Simulation summary

## HgInAlS₄ (space group #82)
r²SCAN with spin-orbit coupling results
uniaxial spin fraction at the CB edge (r2SCAN): 50 %
CBM spin splitting (r2SCAN): 0.000 meV
single-axis spin fraction at the valence band edge in r²SCAN: 95 %
r²SCAN spin-splitting energy ΔE at the VBM: 8 meV
r²SCAN linear spin-splitting constant α_CBM: 0.06 eV Å

## CuZnTeI (space group #156)
r²SCAN with spin-orbit coupling results
uniaxial spin fraction at the CB edge (r2SCAN): 50 %
CBM spin splitting (r2SCAN): 5 meV
r²SCAN spin-splitting energy ΔE at the VBM: 0.000 meV
ΔSO (r2SCAN+SOC): 0.373 eV
r²SCAN linear spin-splitting constant α_CBM: 0.35 eV Å

## hexagonal lithium zinc antimonide (space group #186)
r²SCAN with spin-orbit coupling results
uniaxial spin fraction at the CB edge (r2SCAN): 50 %
CBM spin splitting (r2SCAN): 4 meV
single-axis spin fraction at the valence band edge in r²SCAN: 50 %
r²SCAN spin-splitting energy ΔE at the VBM: 42 meV
ΔSO (r2SCAN+SOC): 0.667 eV

## CdIn₂Te₃ (space group #156)
r²SCAN with spin-orbit coupling results
uniaxial spin fraction at the CB edge (r2SCAN): 50 %
CBM spin splitting (r2SCAN): 22 meV
single-axis spin fraction at the valence band edge in r²SCAN: 50 %
r²SCAN spin-splitting energy ΔE at the VBM: 5 meV
CBM Rashba splitting parameter calculated with r²SCAN: 0.92 eV Å

## TlSbSe₂ (space group #160)
r²SCAN with spin-orbit coupling results
uniaxial spin fraction at the CB edge (r2SCAN): 50 %
CBM spin splitting (r2SCAN): 128 meV
single-axis spin fraction at the valence band edge in r²SCAN: 50 %
r²SCAN spin-splitting energy ΔE at the VBM: 104 meV
CBM Rashba splitting parameter calculated with r²SCAN: 1.50 eV Å

## InPbPSe (space group #156)
r²SCAN with spin-orbit coupling results
uniaxial spin fraction at the CB edge (r2SCAN): 50 %
CBM spin splitting (r2SCAN): 11 meV
r²SCAN spin-splitting energy ΔE at the VBM: 56 meV
CBM Rashba splitting parameter calculated with r²SCAN: 0.46 eV Å
valley splitting energy at the top of the valence band with the r2SCAN meta-GGA: 0.000 meV

## Tl3NbTe4 (space group I-43m)
r²SCAN with spin-orbit coupling results
uniaxial spin fraction at the CB edge (r2SCAN): 100 %
CBM spin splitting (r2SCAN): 130 meV
r²SCAN spin-splitting energy ΔE at the VBM: 0.000 meV
r²SCAN linear spin-splitting constant α_CBM: 1.40 eV Å
valley splitting energy at the top of the valence band with the r2SCAN meta-GGA: 0.000 meV

## β-copper tetraiodomercurate
r²SCAN with spin-orbit coupling results
uniaxial spin fraction at the CB edge (r2SCAN): 50 %
CBM spin splitting (r2SCAN): 4 meV
r²SCAN spin-splitting energy ΔE at the VBM: 2 meV
ΔSO (r2SCAN+SOC): 0.430 eV
CBM Rashba splitting parameter calculated with r²SCAN: 0.28 eV Å

## TlSnF₃ (space group #160)
r²SCAN with spin-orbit coupling results
uniaxial spin fraction at the CB edge (r2SCAN): 100 %
CBM spin splitting (r2SCAN): 134 meV
single-axis spin fraction at the valence band edge in r²SCAN: 50 %
r²SCAN spin-splitting energy ΔE at the VBM: 5 meV
CBM Rashba splitting parameter calculated with r²SCAN: 0.85 eV Å

## bismuth(III) chloride (BiCl₃) (space group #155)
r²SCAN with spin-orbit coupling results
uniaxial spin fraction at the CB edge (r2SCAN): 100 %
valley splitting energy at the top of the valence band with the r2SCAN meta-GGA: 0.000 meV

## Pb3MgZnTe5 (space group R3m)
r²SCAN with spin-orbit coupling results
uniaxial spin fraction at the CB edge (r2SCAN): 50 %
CBM spin splitting (r2SCAN): 303 meV
single-axis spin fraction at the valence band edge in r²SCAN: 50 %
r²SCAN spin-splitting energy ΔE at the VBM: 247 meV
r²SCAN linear spin-splitting constant α_CBM: 2.81 eV Å

## In₃AlAs₂Te₃ (space group #8)
r²SCAN with spin-orbit coupling results
uniaxial spin fraction at the CB edge (r2SCAN): 95 %
CBM spin splitting (r2SCAN): 12 meV
single-axis spin fraction at the valence band edge in r²SCAN: 80 %
r²SCAN spin-splitting energy ΔE at the VBM: 33 meV
CBM Rashba splitting parameter calculated with r²SCAN: 0.82 eV Å

## K3YBi2 (space group P63mc)
r²SCAN with spin-orbit coupling results
uniaxial spin fraction at the CB edge (r2SCAN): 50 %
CBM spin splitting (r2SCAN): 7 meV
r²SCAN spin-splitting energy ΔE at the VBM: 23 meV
CBM Rashba splitting parameter calculated with r²SCAN: 0.35 eV Å
valley splitting energy at the top of the valence band with the r2SCAN meta-GGA: 0.000 meV

## Cu₃GaTe₂I₂ (space group #115)
r²SCAN with spin-orbit coupling results
uniaxial spin fraction at the CB edge (r2SCAN): 50 %
CBM spin splitting (r2SCAN): 2 meV
r²SCAN spin-splitting energy ΔE at the VBM: 1 meV
ΔSO (r2SCAN+SOC): 0.418 eV
r²SCAN linear spin-splitting constant α_CBM: 0.30 eV Å

## wurtzite indium monoarsenide
r²SCAN with spin-orbit coupling results
uniaxial spin fraction at the CB edge (r2SCAN): 50 %
CBM spin splitting (r2SCAN): 7 meV
r²SCAN spin-splitting energy ΔE at the VBM: 0.000 meV
CBM Rashba splitting parameter calculated with r²SCAN: 1.62 eV Å
Rashba parameter at the VBM (r2SCAN): 0.33 eV Å

## Pb₂InSe₂Br (space group #156)
r²SCAN with spin-orbit coupling results
uniaxial spin fraction at the CB edge (r2SCAN): 50 %
CBM spin splitting (r2SCAN): 202 meV
single-axis spin fraction at the valence band edge in r²SCAN: 50 %
r²SCAN spin-splitting energy ΔE at the VBM: 78 meV
CBM Rashba splitting parameter calculated with r²SCAN: 2.97 eV Å

## Pb₃InPSe₃ (space group #160)
r²SCAN with spin-orbit coupling results
uniaxial spin fraction at the CB edge (r2SCAN): 50 %
CBM spin splitting (r2SCAN): 3 meV
single-axis spin fraction at the valence band edge in r²SCAN: 50 %
r²SCAN spin-splitting energy ΔE at the VBM: 119 meV
CBM Rashba splitting parameter calculated with r²SCAN: 0.34 eV Å

## Sr4SiAs4 (space group I-42m)
r²SCAN with spin-orbit coupling results
uniaxial spin fraction at the CB edge (r2SCAN): 50 %
overall weight of one spin axis in the CB-edge spin texture with the r2SCAN meta-GGA: 50 %
valley splitting energy at the top of the valence band with the r2SCAN meta-GGA: 0.000 meV

## PbHfO3 (space group P4mm)
r²SCAN with spin-orbit coupling results
uniaxial spin fraction at the CB edge (r2SCAN): 50 %
CBM spin splitting (r2SCAN): 36 meV
single-axis spin fraction at the valence band edge in r²SCAN: 85 %
r²SCAN spin-splitting energy ΔE at the VBM: 7 meV
CBM Rashba splitting parameter calculated with r²SCAN: 0.57 eV Å

## Pb2HfSnO6 (space group R3)
r²SCAN with spin-orbit coupling results
uniaxial spin fraction at the CB edge (r2SCAN): 74 %
CBM spin splitting (r2SCAN): 11 meV
single-axis spin fraction at the valence band edge in r²SCAN: 87 %
r²SCAN spin-splitting energy ΔE at the VBM: 4 meV
CBM Rashba splitting parameter calculated with r²SCAN: 0.28 eV Å